Simulation summary

Compound, Theory, Minimum bond length from adsorbed-species aluminum to surface copper [Å], Minimum Al-Al bond length between adsorbate and surface [Å], Minimum bond length from adsorbed-species hydrogen to surface aluminum [Å], Longest Al–H bond in the adsorbed species [Å], Intramolecular Al–I bond length of the adsorbed species [Å]
AlH2I adsorbed on Al/Cu-terminated θ-CuAl2(101), rev-vdW-DF2, 2.42, 2.75, 1.77, 1.75, 2.51